eta-trimanganese dinitride (No. 139), collinear AFM, moments changing sign from one (100) plane to the next
functional: DFT (PBEsol)
volume: 9 Å3/atom